Calculated properties

With HLE17, we obtain for Cs2SrCd2S4 (C2/m) a conduction-band effective mass of 0.41 m_0.

With r2SCAN+D4, we obtain for BaAgIBr2 (C2/m) a conduction-band effective mass of 0.35 m_0.

Calculations on CuGaSiSe₄ (I4̄, No. 82) with DFT (PBEsol) yield a conduction-band effective mass of 0.18 m_0.

Calculations on Hf₂ZrS₄Se₂ (P3m1, No. 156) with rVV10 yield a conduction-band effective mass of 0.59 m_0.

Calculations on Sc3TaO7 (C2221) with DFT (PBEsol) yield a conduction-band effective mass of 1.43 m_0.

With r2SCAN meta-GGA, we obtain for AgMgBO₃ (P1̄, No. 2) a conduction-band effective mass of 0.50 m_0.

With r2SCAN+rVV10, we obtain for K₃MgCdBiO₆ (C2, No. 5) a conduction-band effective mass of 0.42 m_0.

With r2SCAN meta-GGA, we obtain for Rb₄RhO₄ (C2/m, No. 12) (remark: doubtful) a conduction-band effective mass of 3.80 m_0.